First-principles data

Hf2W3Si4 (P2_1/c) by r2SCAN meta-GGA → CIELAB lightness L* 77, CIELAB red-green coordinate a* 2, yellowness (b*) 7, C*_ab 7
HfNi2Cu (I4/mmm) by r2SCAN meta-GGA → CIELAB lightness L* 79, CIELAB red-green coordinate a* 0.00, yellowness (b*) 1, C*_ab 1
Sr3Mg2Pd4 (C2/m) by r2SCAN meta-GGA → width of the energy range where the principal components of Re ε differ in sign 0.00 eV, mean interband ε″ (800–2500 nm) 27
Pd6In2As (P-62m) by r2SCAN meta-GGA → enthalpy of formation -0.50 eV/atom